First-principles data

1. Rb2LiAlF6 in P-3m1, -3% biaxial strain in the (11-20) plane, other dimensions held: DFT-r2SCAN lowest optical phonon frequency at Γ (imaginary shown as negative) 68.48 1/cm